Simulation summary

Pb$_{5}$SnTe$_{6}$ (C2/m), +1.5% biaxial strain in the (100) plane by HSE06 hybrid DFT → computed VBM–CBM gap 0.83 eV
Cs$_{2}$SrF$_{4}$ (I4/mmm) by r2SCAN+D4 → CBM effective mass 0.48 m0
YZrAg$_{2}$ (Amm2) by HISS → atomic volume 22.6 Å³/atom
SrAu$_{2}$GaSn (Imm2) by HSE06 hybrid DFT → atomic volume 23.3 Å³/atom
PtCd$_{3}$ (Pmmm) by DFT (PBEsol) → room-temperature resistivity 7.2 μΩ-cm
TiAs$_{2}$S$_{6}$ (R3), +1.5% biaxial strain in the (0001) plane by HSE06+D3 → atomic volume 25.2 Å³/atom
AgTlSnClF$_{5}$ (P1) by DFT (PBEsol) → CBM effective mass 0.79 m0
NbCr$_{2}$Si (Ama2), on the lattice of Ta2NbSi by HSE06 hybrid DFT → computed VBM–CBM gap 0.00 eV